Simulation summary

At the PBEsol level, BaAlSiH [No. 156] shows a B_0 of 54 GPa.